Relaxed structures from a DFT study of Cd on Al's site at the Al core of the 30° Shockley partial in AlSb (F-43m)

They can include metastable forms and reference structures, such as a clean host or a free molecule. Learned potentials proposed many of the starting structures, and made any amorphous part.

The defect in the dipole's cell (Al287CdSb288, charge +1), relaxed in r2SCAN:
576
Lattice="23.3494 -21.4254 1.0394 22.1577 21.4254 -0.9375 0 0 17.4789" pbc="T T T"
Sb 13.61 10.245 -0.394
Al 16.153 11.125 -0.262
Al 31.291 11.142 -0.324
Sb 18.729 6.684 -0.206
Sb 26.309 6.671 -0.167
Al 21.256 7.565 -0.169
Al 28.821 7.562 -0.228
Sb 21.227 10.239 -0.19
Sb 28.787 10.232 -0.238
Al 23.751 11.125 -0.183
Sb 16.18 13.807 -0.24
Sb 23.752 13.801 -0.151
Al 18.718 14.697 -0.162
Al 26.27 14.691 -0.182
Sb 23.87 3.107 -0.077
Al 18.799 4.013 -0.131
Al 26.381 3.999 -0.102
Sb 18.785 17.376 -0.075
Sb 26.296 17.366 -0.103
Al 21.326 18.283 -0.046
Sb 14.117 -0.487 0.138
Sb 21.494 -0.45 0.073
Al 24.006 0.437 0.064
Al 16.572 0.458 0.054
Al 21.648 -3.12 0.192
Al 14.14 -3.168 0.299
Al 29.271 -3.125 0.273
Sb 31.911 -7.568 0.431
Sb 34.474 -3.914 0.435
Al 11.682 -6.864 0.497
Al 34.442 -6.622 0.534
Sb 11.71 -4.235 0.506
Sb 9.133 -7.629 0.643
Al 6.641 -3.148 0.768
Al 37.071 -3.151 0.856
Sb 6.696 -0.456 0.927
Al 4.248 0.487 1.036
Sb 37.474 -0.53 1.175
Sb 44.898 -0.461 1.158
Al 42.399 0.449 1.216
Sb 4.608 3.143 1.313
Al 7.177 4.01 1.391
Sb 7.236 6.688 1.495
Al 37.624 4.147 1.564
Sb 37.65 6.795 1.632
Cd 35.115 0.692 1.7
Al 9.788 7.541 1.705
Sb 12.44 3.073 1.827
Sb 35.116 3.409 1.797
Al 32.588 7.622 1.815
Sb 32.568 10.282 1.839
Al 12.34 11.16 1.767
Sb 14.91 6.681 1.873
Sb 17.428 10.244 1.936
Sb 10.435 -0.668 1.994
Al 14.968 4.004 1.958
Al 30.144 4.018 2.003
Sb 22.524 6.673 2.024
Sb 30.093 6.69 1.951
Al 17.446 7.566 1.964
Al 25.043 7.56 2.015
Sb 25.01 10.232 1.998
Al 19.961 11.128 1.992
Al 27.526 11.118 1.955
Sb 19.976 13.806 2.024
Sb 27.518 13.788 1.985
Al 22.504 14.698 2.044
Sb 20.075 3.115 2.077
Sb 27.649 3.106 2.089
Al 22.596 4.001 2.093
Sb 22.559 17.374 2.13
Al 25.083 18.282 2.109
Sb 25.314 -0.457 2.246
Al 27.826 0.436 2.219
Al 22.926 -17.389 2.345
Sb 32.742 -0.5 2.269
Sb 17.731 -0.449 2.298
Al 12.82 0.448 2.255
Al 20.237 0.448 2.254
Sb 20.405 -18.296 2.374
Sb 22.992 -14.714 2.433
Al 25.52 -13.826 2.448
Sb 22.932 -4.009 2.384
Al 17.877 -3.12 2.407
Al 25.453 -3.127 2.394
Al 18.001 -13.77 2.489
Sb 17.988 -11.108 2.526
Sb 25.542 -11.15 2.482
Al 28.074 -10.271 2.534
Al 20.505 -10.232 2.48
Sb 20.475 -7.563 2.466
Sb 28.062 -7.594 2.508
Al 15.42 -6.702 2.548
Al 22.995 -6.681 2.453
Sb 15.376 -4.028 2.499
Sb 30.554 -4.042 2.497
Al 30.594 -6.715 2.591
Al 10.397 -3.282 2.617
Al 33.079 -3.126 2.557
Sb 33.162 -11.187 2.696
Al 12.934 -10.281 2.67
Sb 12.92 -7.62 2.708
Sb 35.709 -7.567 2.751
Al 7.87 -6.752 2.839
Sb 7.883 -4.089 2.901
Al 38.261 -6.727 2.981
Al 8.161 0.458 2.997
Sb 38.319 -4.048 3.063
Al 40.876 -3.147 3.156
Sb 3.082 -0.461 3.23
Al 0.592 0.459 3.288
Sb 41.12 -0.468 3.387
Al 38.641 0.472 3.382
Sb 8.502 3.082 3.56
Sb 38.807 3.144 3.711
Al 36.374 7.618 3.844
Al 11.079 3.908 3.945
Sb 11.074 6.612 3.92
Al 33.826 4.164 3.98
Sb 33.838 6.807 4.012
Al 13.608 7.548 4.035
Sb 13.61 10.243 3.977
Al 31.303 11.148 4.037
Al 28.825 7.574 4.138
Sb 28.794 10.244 4.13
Al 16.15 11.126 4.112
Sb 16.174 13.81 4.139
Sb 16.256 3.113 4.183
Sb 31.39 3.137 4.204
Al 18.791 4.001 4.242
Sb 18.723 6.675 4.165
Sb 26.315 6.675 4.198
Al 21.253 7.561 4.201
Sb 21.229 10.236 4.179
Al 23.754 11.126 4.186
Sb 23.765 13.803 4.217
Al 18.713 14.696 4.21
Al 26.286 14.698 4.186
Sb 23.872 3.109 4.288
Al 26.38 4.002 4.263
Sb 18.771 17.375 4.3
Sb 26.34 17.377 4.263
Al 21.309 18.28 4.326
Sb 21.535 -0.454 4.427
Al 16.408 0.45 4.45
Al 24.036 0.44 4.413
Al 31.515 0.469 4.393
Sb 24.167 -18.289 4.526
Al 26.704 -17.386 4.546
Sb 29.036 -0.465 4.461
Al 19.166 -17.384 4.575
Sb 26.779 -14.711 4.637
Al 21.738 -13.815 4.627
Sb 24.257 -7.578 4.648
Sb 19.149 -4.017 4.588
Sb 26.731 -4.023 4.604
Al 21.659 -3.124 4.559
Al 29.259 -3.136 4.648
Sb 13.879 -0.469 4.564
Sb 19.218 -14.707 4.661
Al 29.319 -13.831 4.71
Sb 21.751 -11.139 4.663
Sb 29.353 -11.149 4.733
Al 24.276 -10.254 4.664
Al 16.72 -10.249 4.724
Sb 16.696 -7.581 4.717
Al 19.208 -6.688 4.653
Al 26.786 -6.7 4.679
Al 14.098 -3.138 4.673
Sb 14.212 -11.154 4.822
Sb 31.904 -7.575 4.803
Sb 34.451 -3.945 4.808
Al 31.894 -10.269 4.857
Al 11.624 -6.691 4.874
Al 34.44 -6.651 4.909
Sb 11.59 -3.995 4.889
Sb 9.127 -7.612 5.009
Al 6.708 -3.155 5.132
Al 37.021 -3.145 5.232
Sb 6.976 -0.473 5.237
Al 4.448 0.455 5.368
Sb 44.815 -0.462 5.543
Sb 37.331 -0.461 5.56
Al 42.322 0.458 5.609
Sb 4.64 3.127 5.672
Al 7.197 4.001 5.741
Al 37.636 4.1 5.941
Sb 7.248 6.682 5.853
Sb 37.625 6.756 6.015
Al 35.067 0.725 6.094
Al 9.795 7.541 6.069
Al 12.343 11.16 6.139
Sb 12.401 3.047 6.22
Sb 35.098 3.327 6.171
Sb 14.899 6.662 6.247
Al 32.571 7.642 6.21
Sb 32.562 10.297 6.213
Al 14.947 3.979 6.336
Sb 30.08 6.698 6.324
Al 17.438 7.554 6.334
Sb 17.427 10.233 6.304
Al 27.526 11.113 6.326
Sb 20.082 3.114 6.443
Al 30.121 4.029 6.381
Sb 22.527 6.672 6.392
Al 25.046 7.557 6.383
Sb 25.01 10.228 6.367
Al 19.96 11.122 6.36
Sb 19.98 13.801 6.388
Sb 27.514 13.782 6.36
Al 22.508 14.696 6.408
Sb 27.63 3.109 6.461
Al 22.601 4 6.462
Sb 22.568 17.373 6.487
Al 25.091 18.287 6.462
Sb 17.761 -0.455 6.599
Sb 25.261 -0.465 6.63
Sb 32.805 -0.464 6.623
Al 20.26 0.446 6.587
Al 27.754 0.438 6.614
Al 22.914 -17.385 6.719
Sb 20.387 -18.291 6.751
Sb 22.986 -14.711 6.806
Al 25.514 -13.816 6.82
Sb 20.465 -7.573 6.843
Al 22.985 -6.691 6.827
Sb 15.379 -4.035 6.84
Sb 22.921 -4.018 6.76
Al 17.879 -3.125 6.761
Al 25.441 -3.134 6.769
Al 12.669 0.429 6.807
Al 17.983 -13.796 6.863
Sb 17.976 -11.128 6.902
Sb 25.543 -11.14 6.853
Al 28.078 -10.261 6.907
Al 20.494 -10.245 6.854
Sb 28.072 -7.581 6.88
Al 15.425 -6.707 6.903
Sb 30.568 -4.012 6.873
Al 12.933 -10.285 7.005
Sb 12.922 -7.625 7.002
Al 30.607 -6.697 6.965
Al 33.112 -3.133 6.95
Sb 33.165 -11.188 7.065
Sb 35.708 -7.567 7.128
Al 7.865 -6.764 7.218
Al 10.374 -3.278 7.191
Al 38.252 -6.698 7.35
Sb 7.863 -4.104 7.307
Sb 38.294 -4.007 7.444
Al 40.86 -3.138 7.527
Sb 3.123 -0.454 7.518
Al 0.625 0.46 7.597
Al 8.008 0.487 7.55
Sb 10.373 -0.661 7.808
Sb 41.016 -0.454 7.767
Al 38.509 0.489 7.883
Sb 8.466 3.114 7.951
Sb 38.784 3.153 8.121
Al 36.361 7.63 8.225
Al 11.058 3.925 8.327
Sb 11.066 6.623 8.294
Sb 13.612 10.244 8.347
Al 33.822 4.112 8.413
Sb 33.84 6.769 8.369
Al 13.606 7.55 8.405
Al 31.289 11.145 8.411
Sb 18.731 6.68 8.532
Al 28.815 7.564 8.519
Sb 21.229 10.237 8.548
Sb 28.785 10.233 8.504
Al 16.152 11.13 8.473
Sb 16.18 13.815 8.493
Sb 16.278 3.113 8.55
Sb 31.366 3.144 8.57
Al 18.802 4.009 8.608
Al 26.376 4 8.645
Sb 26.305 6.671 8.573
Al 21.258 7.563 8.57
Al 23.753 11.123 8.555
Sb 23.755 13.798 8.586
Al 18.72 14.698 8.571
Al 26.272 14.689 8.556
Sb 26.299 17.364 8.634
Sb 23.866 3.106 8.664
Sb 18.787 17.377 8.653
Al 21.327 18.284 8.684
Sb 21.488 -0.453 8.811
Sb 29.036 -0.465 8.799
Al 23.997 0.435 8.801
Al 16.575 0.457 8.793
Al 31.51 0.485 8.767
Sb 24.176 -18.29 8.884
Al 26.714 -17.388 8.9
Al 21.645 -3.123 8.932
Sb 14.12 -0.487 8.878
Al 19.151 -17.387 8.956
Sb 19.21 -14.711 9.036
Sb 26.784 -14.713 8.997
Al 21.732 -13.818 8.999
Sb 21.75 -11.143 9.033
Al 24.275 -10.256 9.036
Sb 24.258 -7.581 9.017
Al 19.194 -6.686 9.025
Sb 19.131 -4.012 8.961
Sb 26.729 -4.023 8.973
Al 14.141 -3.168 9.039
Al 29.254 -3.132 9.025
Al 29.326 -13.839 9.073
Sb 29.357 -11.154 9.101
Al 16.707 -10.248 9.096
Sb 16.678 -7.577 9.09
Al 26.786 -6.699 9.05
Sb 14.189 -11.129 9.192
Al 31.896 -10.268 9.226
Sb 31.905 -7.573 9.176
Al 11.682 -6.865 9.236
Sb 11.711 -4.236 9.245
Sb 34.463 -3.934 9.2
Al 34.439 -6.641 9.283
Sb 9.133 -7.627 9.379
Al 6.643 -3.148 9.505
Al 37.025 -3.067 9.634
Sb 6.702 -0.456 9.661
Al 4.256 0.488 9.767
Sb 44.879 -0.458 9.875
Al 42.375 0.453 9.928
Sb 37.161 -0.394 10.041
Sb 4.612 3.143 10.05
Al 7.18 4.011 10.13
Sb 7.239 6.69 10.235
Al 37.573 4.094 10.344
Sb 37.618 6.752 10.387
Al 9.79 7.543 10.445
Al 12.344 11.162 10.509
Sb 12.441 3.073 10.567
Sb 35.068 3.269 10.567
Sb 14.912 6.68 10.613
Al 32.572 7.64 10.565
Sb 32.562 10.296 10.576
Sb 10.437 -0.668 10.733
Al 14.969 4.003 10.697
Sb 30.086 6.688 10.696
Al 17.448 7.565 10.701
Sb 17.431 10.241 10.668
Sb 25.009 10.232 10.739
Al 19.963 11.128 10.729
Al 27.525 11.118 10.697
Sb 27.517 13.789 10.725
Sb 20.076 3.114 10.818
Sb 27.644 3.109 10.836
Al 22.596 4 10.837
Al 30.142 4.016 10.786
Sb 22.524 6.673 10.765
Al 25.042 7.559 10.758
Sb 19.979 13.805 10.757
Al 22.506 14.698 10.779
Al 25.085 18.282 10.843
Sb 32.73 -0.458 10.94
Sb 22.561 17.374 10.861
Sb 25.285 -0.462 10.99
Sb 17.732 -0.449 11.039
Al 12.822 0.448 10.994
Al 20.238 0.447 10.996
Al 27.786 0.438 10.98
Sb 20.399 -18.296 11.113
Al 22.922 -17.388 11.081
Sb 22.924 -4.016 11.125
Al 17.877 -3.121 11.147
Al 25.444 -3.132 11.139
Sb 22.99 -14.714 11.172
Al 17.974 -13.797 11.236
Al 25.519 -13.824 11.187
Sb 25.544 -11.147 11.222
Al 20.493 -10.245 11.221
Sb 20.467 -7.573 11.206
Sb 28.067 -7.587 11.249
Al 22.987 -6.689 11.194
Sb 15.376 -4.028 11.239
Sb 30.556 -4.02 11.245
Sb 17.975 -11.129 11.267
Al 28.076 -10.265 11.274
Al 15.419 -6.702 11.287
Al 30.599 -6.699 11.336
Al 33.079 -3.091 11.308
Sb 33.165 -11.185 11.437
Al 12.932 -10.28 11.412
Sb 12.919 -7.62 11.447
Al 10.397 -3.281 11.356
Al 35.048 0.728 11.373
Sb 35.716 -7.565 11.495
Al 7.868 -6.749 11.576
Sb 7.882 -4.087 11.64
Al 38.265 -6.706 11.708
Al 8.161 0.457 11.736
Sb 38.328 -4.023 11.786
Al 40.89 -3.143 11.887
Sb 3.089 -0.461 11.954
Al 0.602 0.462 11.999
Sb 41.147 -0.47 12.098
Al 38.653 0.414 12.172
Sb 8.502 3.082 12.3
Sb 38.805 3.11 12.466
Al 36.365 7.622 12.595
Al 11.079 3.908 12.684
Sb 11.074 6.611 12.66
Sb 33.827 6.828 12.742
Sb 13.612 10.242 12.718
Al 33.865 4.19 12.768
Al 13.609 7.547 12.774
Al 16.153 11.123 12.842
Al 31.298 11.159 12.776
Sb 16.256 3.113 12.924
Sb 31.427 3.112 12.947
Sb 18.723 6.676 12.904
Sb 26.313 6.675 12.942
Al 21.252 7.563 12.942
Al 28.824 7.573 12.887
Sb 21.228 10.239 12.918
Sb 28.792 10.244 12.872
Al 23.753 11.128 12.926
Sb 16.18 13.804 12.858
Al 18.717 14.693 12.945
Al 26.284 14.7 12.926
Sb 23.873 3.11 13.032
Al 18.791 4.002 12.983
Al 26.382 4.002 13.014
Sb 23.762 13.806 12.956
Sb 18.781 17.37 13.03
Sb 26.337 17.38 13.003
Al 21.316 18.279 13.059
Sb 21.532 -0.453 13.173
Sb 29.026 -0.461 13.194
Al 24.033 0.44 13.166
Al 31.524 0.42 13.153
Al 16.409 0.451 13.19
Sb 24.17 -18.287 13.258
Al 19.15 -17.39 13.315
Al 26.706 -17.384 13.281
Sb 19.149 -4.016 13.329
Sb 26.728 -4.024 13.345
Al 21.658 -3.124 13.301
Sb 13.88 -0.467 13.304
Sb 19.215 -14.712 13.401
Sb 26.782 -14.708 13.375
Al 21.734 -13.818 13.365
Al 29.322 -13.826 13.448
Sb 21.75 -11.141 13.402
Al 24.275 -10.254 13.403
Sb 24.257 -7.579 13.387
Al 19.208 -6.688 13.393
Al 26.785 -6.699 13.42
Al 14.098 -3.136 13.412
Al 29.252 -3.126 13.397
Sb 29.359 -11.143 13.472
Al 16.72 -10.248 13.464
Sb 16.696 -7.58 13.456
Sb 31.915 -7.562 13.542
Sb 34.484 -3.91 13.543
Sb 14.213 -11.151 13.562
Al 31.899 -10.258 13.595
Al 11.623 -6.688 13.613
Al 34.449 -6.62 13.642
Sb 11.589 -3.992 13.628
Sb 9.124 -7.603 13.748
Al 6.705 -3.155 13.872
Al 37.074 -3.106 13.974
Sb 6.971 -0.472 13.976
Al 35.125 0.728 14.002
Al 4.441 0.455 14.105
Sb 44.86 -0.465 14.26
Al 42.382 0.46 14.308
Sb 37.455 -0.473 14.385
Sb 4.638 3.127 14.41
Al 7.195 4.001 14.48
Sb 7.248 6.683 14.591
Al 37.614 4.096 14.675
Sb 37.633 6.755 14.753
Al 9.795 7.542 14.807
Sb 35.125 3.251 14.891
Al 32.565 7.662 14.938
Sb 32.559 10.313 14.949
Al 12.342 11.166 14.875
Sb 12.4 3.047 14.96
Sb 14.898 6.662 14.987
Sb 17.425 10.236 15.041
Al 14.945 3.979 15.076
Al 30.153 4.008 15.117
Sb 22.526 6.674 15.133
Sb 30.087 6.685 15.062
Al 17.437 7.556 15.073
Al 25.045 7.559 15.125
Sb 25.008 10.231 15.108
Al 19.959 11.125 15.1
Al 27.525 11.115 15.066
Sb 19.978 13.803 15.129
Sb 27.512 13.784 15.101
Al 22.506 14.699 15.148
Sb 20.081 3.116 15.184
Sb 27.649 3.109 15.203
Al 22.6 4.002 15.204
Sb 22.563 17.376 15.229
Al 25.088 18.288 15.204
Sb 17.761 -0.453 15.341
Sb 32.985 -0.382 15.294
Al 20.259 0.449 15.331
Sb 25.277 -0.461 15.377
Al 27.776 0.438 15.362
Sb 20.398 -18.288 15.48
Al 22.919 -17.382 15.453
Sb 22.993 -14.707 15.541
Sb 22.924 -4.015 15.5
Al 17.879 -3.123 15.501
Al 25.444 -3.131 15.51
Al 12.666 0.429 15.546
Al 17.984 -13.792 15.601
Al 25.519 -13.812 15.558
Sb 17.98 -11.124 15.641
Sb 25.549 -11.135 15.591
Al 28.083 -10.252 15.645
Al 20.497 -10.242 15.593
Sb 20.468 -7.57 15.582
Sb 28.083 -7.572 15.617
Al 15.426 -6.704 15.641
Al 22.988 -6.687 15.566
Sb 15.379 -4.032 15.579
Sb 30.595 -3.99 15.605
Al 12.932 -10.278 15.743
Sb 12.923 -7.62 15.74
Al 30.618 -6.676 15.7
Al 33.128 -3.043 15.655
Sb 33.166 -11.187 15.802
Sb 35.711 -7.561 15.861
Al 10.372 -3.277 15.931
Al 7.864 -6.763 15.961
Sb 7.861 -4.103 16.049
Al 38.268 -6.728 16.077
Sb 38.334 -4.055 16.154
Al 40.885 -3.142 16.262
Sb 3.122 -0.452 16.262
Al 0.624 0.461 16.341
Al 8.001 0.486 16.291
Sb 10.369 -0.661 16.548
Sb 41.169 -0.47 16.484
Al 38.704 0.476 16.554
Sb 8.462 3.113 16.69
Sb 38.813 3.151 16.838
Sb 11.064 6.623 17.032
Al 36.366 7.643 16.95
Al 11.055 3.924 17.066
Al 33.863 4.129 17.086
Sb 33.846 6.785 17.079
Al 13.603 7.551 17.143
Sb 16.276 3.114 17.29
Sb 31.414 3.128 17.307
Sb 29.112 -0.453 17.526
Al 31.627 0.459 17.466
Sb 24.175 -18.288 17.622
Al 26.713 -17.388 17.639
Al 19.165 -17.38 17.689
Sb 26.785 -14.712 17.736
Al 21.743 -13.812 17.735
Sb 19.134 -4.008 17.7
Sb 26.742 -4.016 17.709
Sb 19.226 -14.703 17.77
Al 29.327 -13.838 17.811
Sb 29.359 -11.153 17.839
Sb 21.758 -11.137 17.771
Al 16.712 -10.24 17.832
Al 24.281 -10.25 17.774
Sb 16.682 -7.57 17.829
Sb 24.265 -7.575 17.755
Al 19.198 -6.681 17.764
Al 26.793 -6.692 17.786
Sb 14.193 -11.118 17.927
Al 31.898 -10.265 17.962
